DFT results

ωB97X-D3(BJ) run on initial complex of GaF3 with SiH(CH3)3 on the gas-phase ligand-exchange pathway to GaHF2 + SiF(CH3)3, singlet finished: S − S(separated reactants) at 298 K and 1 bar = -136.8 J/(mol K), Ga–Si distance for the extra bond between the two reactants = 2.99 angstrom, Mayer bond order for the additional inter-reactant Ga-Si bond = 0.15, net Hirshfeld charge on the first reactant moiety = -0.27 e
ωB97X-D3(BJ) run on complex between the products TaH4Br and HBr of the gas-phase TaH3Br2 + H2 protolysis, singlet finished: S − S(separated reactants) at 298 K and 1 bar = -103.3 J/(mol K), net Hirshfeld charge on the first reactant moiety = 0.01 e
ωB97X-D3(BJ) run on reactant complex of the gas-phase insertion ScCp2Cl + SiF2 → Sc(SiClF2)Cp2, singlet finished: S − S(separated reactants) at 298 K and 1 bar = -186.3 J/(mol K), Sc–F distance for the extra bond between the two reactants = 2.17 angstrom, Mayer bond order for the additional inter-reactant Sc-F bond = 0.28, net Hirshfeld charge on the first reactant moiety = 0.13 e
ωB97X-D3(BJ) (ωB97X-V for some structures) run on product complex of the gas-phase ligand exchange NiH(tmeda)Cl + AlH3 → NiH2(tmeda) + AlH2Cl, triplet; tmeda: tetramethylethylenediamine (remark: a ground state's spin is unsure) finished: S − S(separated reactants) at 298 K and 1 bar = -156.7 J/(mol K)
ωB97X-D3(BJ) run on reactant complex of the gas-phase reaction Mo((CH3)3CN)2(N(CH3)2)2 + SiH3OH → Mo((CH3)3CN)2(N(CH3)2)(OSiH3) + HN(CH3)2, singlet; second reactant: a molecular model of a lone silanol, in its smallest model; surface modeled: silica finished: S − S(separated reactants) at 298 K and 1 bar = -175.9 J/(mol K), net Hirshfeld charge on the first reactant moiety = 0.12 e
ωB97X-D3(BJ) run on reactant-side complex (gas-phase insertion, Pt(CH3)2(CO)2 + SiCl2 → Pt(SiCl2CH3)(CH3)(CO)2), singlet finished: S − S(separated reactants) at 298 K and 1 bar = -169.6 J/(mol K), net Hirshfeld charge on the first reactant moiety = 0.25 e
ωB97X-D3(BJ) run on the product complex of the gas-phase protolysis WCl6 + (CH3)3CNH2 → W((CH3)3CNH)Cl5 + HCl, singlet finished: S − S(separated reactants) at 298 K and 1 bar = -161.4 J/(mol K), net Hirshfeld charge on the first reactant moiety = -0.15 e
ωB97X-D3(BJ) run on the product complex of the gas-phase ligand exchange Hf(CH3)2F2 + Al(CH3)3 → Hf(CH3)3F + Al(CH3)2F, singlet finished: S − S(separated reactants) at 298 K and 1 bar = -186.5 J/(mol K), Hf–C distance for the extra bond between the two reactants = 2.74 angstrom, Mayer bond order for the additional inter-reactant Hf-C bond = 0.23, net Hirshfeld charge on the first reactant moiety = -0.10 e
ωB97X-D3(BJ) run on the reactant complex of the gas-phase abstraction MoO2F2 + SiCl3 → MoO2F + SiCl3F, doublet finished: S − S(separated reactants) at 298 K and 1 bar = -157.9 J/(mol K), Mo–Si distance for the extra bond between the two reactants = 2.81 angstrom, Mayer bond order for the additional inter-reactant Mo-Si bond = 0.41, net Hirshfeld charge on the first reactant moiety = -0.16 e, net spin population on the first reactant fragment = 0.41
ωB97X-D3(BJ) run on pre-reaction complex of the gas-phase protolysis MoF5 + HCOOH → Mo(HCOO)F4 + HF, doublet finished: S − S(separated reactants) at 298 K and 1 bar = -179.2 J/(mol K), net Hirshfeld charge on the first reactant moiety = -0.16 e, net spin population on the first reactant fragment = 0.98
ωB97X-D3(BJ) run on reactant complex of the gas-phase oxidative addition Mo(EtCp)2 + CH3CH2I → Mo(C2H5)(EtCp)2I, triplet finished: S − S(separated reactants) at 298 K and 1 bar = -153.3 J/(mol K), net Hirshfeld charge on the first reactant moiety = -0.03 e, net spin population on the first reactant fragment = 1.98
ωB97X-D3(BJ) run on the product complex of the gas-phase protolysis Mo(N(CH3)2)4 + HI → Mo(N(CH3)2)3I + HN(CH3)2, singlet finished: S − S(separated reactants) at 298 K and 1 bar = -149.7 J/(mol K), net Hirshfeld charge on the first reactant moiety = 0.19 e
ωB97X-D3(BJ) run on reactant complex of the gas-phase abstraction Pt(CH3)3Cp + F → Pt(CH2)(CH3)2Cp + HF, doublet finished: S − S(separated reactants) at 298 K and 1 bar = -117.9 J/(mol K), Pt–F distance for the extra bond between the two reactants = 2.03 angstrom, Mayer bond order for the additional inter-reactant Pt-F bond = 0.53, net Hirshfeld charge on the first reactant moiety = 0.43 e, net spin population on the first reactant fragment = 1.00
ωB97X-D3(BJ) run on complex between the products NbH3F2 and HF of the gas-phase NbH2F3 + H2 protolysis, singlet finished: S − S(separated reactants) at 298 K and 1 bar = -84.9 J/(mol K), net Hirshfeld charge on the first reactant moiety = -0.11 e
ωB97X-D3(BJ) run on product-side complex along the gas-phase abstraction path from WCl5 + GeH3 to WCl4 + GeH3Cl, triplet finished: S − S(separated reactants) at 298 K and 1 bar = -135.7 J/(mol K), net Hirshfeld charge on the first reactant moiety = -0.25 e, net spin population on the first reactant fragment = 1.99
ωB97X-D3(BJ) run on intermediate of the gas-phase ligand exchange Zr(N(CH3)2)4 + SiH2Cl2 → Zr(N(CH3)2)3Cl + SiH2ClN(CH3)2, singlet, with both the old and the new bonds finished: S − S(separated reactants) at 298 K and 1 bar = -201.6 J/(mol K), net Hirshfeld charge on the first reactant moiety = 0.19 e
ωB97X-D3(BJ) run on pre-reaction complex of the gas-phase protolysis BBr3 + CH3CH(CH3)OH → BBr2OCH(CH3)2 + HBr, singlet finished: S − S(separated reactants) at 298 K and 1 bar = -173.6 J/(mol K), net Hirshfeld charge on the first reactant moiety = -0.39 e
ωB97X-D3(BJ) run on the reactant complex of the gas-phase protolysis MoI4 + (CH3)2NNH2 → Mo(CH3N(CH3)NH)I3 + HI, triplet finished: S − S(separated reactants) at 298 K and 1 bar = -179.4 J/(mol K), net Hirshfeld charge on the first reactant moiety = -0.42 e, net spin population on the first reactant fragment = 1.97
ωB97X-D3(BJ) run on product complex of the gas-phase protolysis TaCp(CO)4 + HCl → TaCl(CO)4 + CpH, singlet finished: S − S(separated reactants) at 298 K and 1 bar = -145.8 J/(mol K), net Hirshfeld charge on the first reactant moiety = 0.26 e
ωB97X-D3(BJ) run on pre-reaction complex of the gas-phase protolysis W(CH3O)3Cl2 + CH3OH → W(CH3O)4Cl + HCl, doublet finished: S − S(separated reactants) at 298 K and 1 bar = -169.8 J/(mol K), net Hirshfeld charge on the first reactant moiety = -0.21 e, net spin population on the first reactant fragment = 0.98
ωB97X-D3(BJ) run on pre-reaction complex of the gas-phase protolysis Ta(CH3O)2Br3 + CH3OH → Ta(CH3O)3Br2 + HBr, singlet finished: S − S(separated reactants) at 298 K and 1 bar = -155.6 J/(mol K), net Hirshfeld charge on the first reactant moiety = -0.19 e
ωB97X-D3(BJ) run on intermediate in the gas-phase ligand metathesis IrHF5 + AlH3 → IrH2F4 + AlH2F, quartet, whose only reacting bonds are the old Ir-F and the new Al-F finished: S − S(separated reactants) at 298 K and 1 bar = -102.6 J/(mol K), F–Al distance for the extra bond between the two reactants = 1.88 angstrom, Mayer bond order for the additional inter-reactant F-Al bond = 0.52, net Hirshfeld charge on the first reactant moiety = -0.12 e, net spin population on the first reactant fragment = 2.02
ωB97X-D3(BJ) run on intermediate along the protonolysis pathway Pt(CH3O)F5(g) + CH3OH(g) → Pt(CH3O)2F4(g) + HF(g), triplet, whose only reacting bonds are the old Pt-F and the new H-F (remark: a species has a lower, rearranged form) finished: S − S(separated reactants) at 298 K and 1 bar = -137.3 J/(mol K)
ωB97X-D3(BJ) run on reactant complex of the gas-phase oxygen transfer WCp2 + N2O → WOCp2 + N2, triplet finished: S − S(separated reactants) at 298 K and 1 bar = -114.9 J/(mol K), net Hirshfeld charge on the first reactant moiety = -0.01 e, net spin population on the first reactant fragment = 1.99
ωB97X-D3(BJ) run on reactant complex of the gas-phase protolysis Mo((CH3)3CN)2(N(CH3)2)2 + H2O2 → Mo((CH3)3CN)2(N(CH3)2)(OOH) + HN(CH3)2, singlet finished: S − S(separated reactants) at 298 K and 1 bar = -166.6 J/(mol K), net Hirshfeld charge on the first reactant moiety = 0.07 e
ωB97X-D3(BJ) run on the reactant complex of the gas-phase ligand exchange ScCp2Cl + AlCl3 → ScCpCl2 + AlCpCl2, singlet finished: S − S(separated reactants) at 298 K and 1 bar = -198.3 J/(mol K), Cl–Al distance for the extra bond between the two reactants = 2.20 angstrom, Mayer bond order for the additional inter-reactant Cl-Al bond = 0.78, net Hirshfeld charge on the first reactant moiety = 0.18 e
ωB97X-D3(BJ) run on intermediate of the gas-phase ligand exchange Ru(Me-amd)2(CO)2 + BCl3 → Ru(Me-amd)Cl(CO)2 + BCl2N(C(CH3)(NCH3))(CH3), singlet, with both the old and the new bonds; Me-amd: N,N'-dimethylacetamidinate finished: S − S(separated reactants) at 298 K and 1 bar = -214.0 J/(mol K), net Hirshfeld charge on the first reactant moiety = 0.32 e
ωB97X-D3(BJ) run on pre-reaction complex of the gas-phase protolysis Ga(NH2)F2 + NH3 → Ga(NH2)2F + HF, singlet finished: S − S(separated reactants) at 298 K and 1 bar = -137.9 J/(mol K), net Hirshfeld charge on the first reactant moiety = -0.33 e
ωB97X-D3(BJ) run on reactant complex of the gas-phase abstraction Ru(cymene)(chd) + OH → Ru(cyclo[C(CH(CH2)(CH3))CHCHC(CH3)CHCH])(chd) + H2O, doublet; chd: 1,3-cyclohexadiene, cymene: p-cymene finished: S − S(separated reactants) at 298 K and 1 bar = -105.2 J/(mol K), Ru–O distance for the extra bond between the two reactants = 1.95 angstrom, Mayer bond order for the additional inter-reactant Ru-O bond = 0.82, net Hirshfeld charge on the first reactant moiety = 0.31 e, net spin population on the first reactant fragment = 0.96
ωB97X-D3(BJ) run on CoH(PF3)3···CH3CH2I precursor complex on the gas-phase oxidative-addition pathway to CoH(C2H5)I(PF3)3, singlet finished: S − S(separated reactants) at 298 K and 1 bar = -185.9 J/(mol K), net Hirshfeld charge on the first reactant moiety = -0.26 e
ωB97X-D3(BJ) run on pre-reaction complex of the gas-phase protolysis Al(CH3)(NH2)2 + NH3 → Al(NH2)3 + CH4, singlet finished: S − S(separated reactants) at 298 K and 1 bar = -131.7 J/(mol K), net Hirshfeld charge on the first reactant moiety = -0.28 e
ωB97X-D3(BJ) run on the reactant complex of the gas-phase protolysis Mo(OH)Cl4 + H2O → Mo(OH)2Cl3 + HCl, doublet finished: S − S(separated reactants) at 298 K and 1 bar = -146.2 J/(mol K), net Hirshfeld charge on the first reactant moiety = -0.19 e, net spin population on the first reactant fragment = 1.00